Simulation summary

Ir (iridium) (Fm-3m), In on Ir's site at the intrinsic stacking fault on (111) by r²SCAN => Bader charge of In (on the site nearest the fault plane) 1.03 e, distance from In to its nearest atom (on the site nearest the fault plane) 2.766 Å, Bader charge of In (far from the fault) 1.03 e, distance from In to its nearest atom (far from the fault) 2.759 Å, relaxation volume (far from the fault) 4.6 Å³
zinc-blende indium monophosphide (F-43m), In vacancy paired with a P vacancy, charge -2, atom: In with 3 P at 2.61 to 2.67 Å and 1 In at 3.15 Å, 2.1 Å from the defect by r²SCAN => Bader charge of In (ground state) 0.59 e, change in the Bader charge of In (from the perfect crystal) -0.23 e
InGaZnO<sub>4</sub> (indium gallium zinc oxide) (P2/m), antisite In on the Ga sublattice, row-ordered Ga/Zn, charge state 0 by r²SCAN => Bader charge of In (one atom 0.0 Å from the defect's centre) 1.89 e, Bader charge of O (mean over 4 atoms 2.1 Å from the defect's centre) -1.29 e, Bader charge of O (one atom 2.2 Å from the defect's centre) -1.30 e, Bader charge of Ga (one atom 3.1 Å from the defect's centre) 1.93 e, Bader charge of Zn (mean over 2 atoms 3.2 Å from the defect's centre) 1.33 e, Bader charge of Ga (mean over 2 atoms 3.4 Å from the defect's centre) 1.92 e
bixbyite diindium trioxide, C on the O site paired with F on the O site, charge -1, atom: In with 1 C at 2.12 Å, 4 O at 2.12 to 2.32 Å and 1 F at 2.66 Å, 2.1 Å from the defect by r²SCAN => Bader charge of In (ground state) 1.68 e, change in the Bader charge of In (from the perfect crystal) -0.25 e
Cu (copper) (Fm-3m), In on Cu's site at the extrinsic stacking fault on (111) by r²SCAN => Bader charge of In (on the site nearest the fault plane) 0.42 e, distance from In to its nearest atom (on the site nearest the fault plane) 2.603 Å, Bader charge of In (far from the fault) 0.42 e, distance from In to its nearest atom (far from the fault) 2.603 Å, relaxation volume (far from the fault) 9.8 Å³
lone In atom on a substrate-free pristine 1H-TaS<sub>2</sub> single layer, at its adsorption site by rev-vdW-DF2 => Bader charge of In 0.69 e, Hirshfeld moment of In 0.00 μB, net spin moment 0 μB, shortest In-S distance 2.90 Å, shortest In-Ta distance 3.75 Å
extra In atom in amorphous SiO<sub>2</sub> with one OH group per six Si, charge: +1, configurational average over supercells by r²SCAN (remark: the glass is a bond-switching model) => Bader charge of In (at the transition state of migration) 0.91 e, net spin moment (at the transition state of migration) 0 μB, distance from In to its nearest atom (at the transition state of migration) 2.49 Å, strain energy of the glass (at the transition state of migration) 0.61 eV
Al (aluminium) (Fm-3m), In on Al's site at the coherent twin boundary on (111) by r²SCAN (VASP) => Bader charge of In (on the site nearest the fault plane) -0.8 e, shortest In-Al distance (on the site nearest the fault plane) 2.885 Å, displacement of In off its site (on the site nearest the fault plane) 0.00 Å, Bader charge of In (far from the fault) -0.8 e, shortest In-Al distance (far from the fault) 2.884 Å, displacement of In off its site (far from the fault) 0.00 Å
gaseous (3-dimethylaminopropyl)dimethylindium (InMe2(dmp)), In atom (bonded to 3 C and N), free molecule by r²SCAN on r²SCAN+rVV10 geometries => Bader charge of In (ground state) 1.22 e, Bader charge of In (with the core hole, counting its charge) 1.56 e
GaP (gallium monophosphide) (F-43m), In on Ga's site at the intrinsic stacking fault on (111), charge state 0 by r²SCAN (VASP) => Bader charge of In (on the site nearest the fault plane) 0.9 e, shortest In-P distance (on the site nearest the fault plane) 2.509 Å, displacement of In off its site (on the site nearest the fault plane) 0.00 Å, Bader charge of In (far from the fault) 0.9 e, shortest In-P distance (far from the fault) 2.503 Å, displacement of In off its site (far from the fault) 0.00 Å
WSi<sub>2</sub> (tungsten silicide) (I4/mmm), In hopping between interstitial positions by r²SCAN => Bader charge of In (at the transition state) -0.62 e, magnetic moment of In (at the transition state) 0.0 μB, relaxation volume (at the transition state) 32.1 Å³, shortest In-Si distance (at the transition state) 2.33 Å, shortest In-W distance (at the transition state) 2.62 Å
one In atom on a substrate-free 1H-WSe<sub>2</sub> single layer with an isolated Se vacancy in the upper atomic plane of Se, adsorption site on approach from below by r²SCAN+rVV10 => Bader charge of In 0.66 e, Hirshfeld moment of In 0.01 μB, net spin moment 1 μB, shortest In-Se distance 2.94 Å